When a (0001)-oriented surface of Li-Zn-Ga compound LiZnGa [P6_3/mmc] (another termination) is calculated with r²SCAN, the E_surf is 0.64 J/m^2.
When the (01-12) surface of ZrNb8 [R-3] is calculated with r²SCAN, the E_surf is 2.17 J/m^2.
When AuVO3 (gold vanadium oxide) [Imma] (carriers: holes) is calculated with HSE, the HSE06 hole effective mass along the lightest direction is 0.31 m_e, the assured hole DOS mass mdh calculated with the HSE06 hybrid functional is 2.09 m_e, the hole Fermi surface complexity factor (HSE06) is 4.8, the assured HSE06 complexity factor for holes is 4.8 and the smallest HSE06-calculated vertical energy distance from the hole band to the next band near the VB edge is 1.62 eV.
When RuVO4 (ruthenium vanadium oxide) [I4_1md] is calculated with r²SCAN, the B0 is 241 GPa.
When the BeTa2SiO8(310) surface [I-4m2] is calculated with r²SCAN, the E_surf is 1.29 J/m^2.
We ran G0W0@r²SCAN (with r²SCAN's spin-orbit coupling added) on MgIn2SiP4 [I-4] and found that its theoretical minimum direct band gap (G0W0+SOC) is 2.23 eV and its theoretical energy difference between the lowest direct and fundamental quasiparticle gaps (G₀W₀ including spin–orbit coupling) is 0.00 eV.
We ran r²SCAN on a (212)-oriented surface of Co-Ni-Pt compound CoNi2Pt [P4/mmm] and found that its E_surf is 2.17 J/m^2.
When Si2C [P42/ncm] is calculated with r²SCAN, the shear modulus μ is 105 GPa and the Young's modulus E is 256 GPa.